| crystal | space group | case | theory | Mössbauer quadrupole splitting of gold [mm/s] | electric field gradient V_zz at Au [×10²¹ V/m²] | η of the EFG at Au |
|---|---|---|---|---|---|---|
| orthorhombic AuNb14W | #65 | 197Au Mössbauer spectrum | DFT-r2SCAN | -0.91 | -8.37 | 0.39 |
| Sc4AuGaO | Cmcm | 197Au Mössbauer spectrum | DFT-r2SCAN | 5.21 | 49.1 | 0.06 |
| orthorhombic As2Au | #58 | 197Au Mössbauer spectrum | DFT-r2SCAN | -0.63 | -5.68 | 0.54 |
| monoclinic AgAuF5 | #15 | 197Au Mössbauer spectrum | r2SCAN+rVV10 | -1.83 | -17.1 | 0.21 |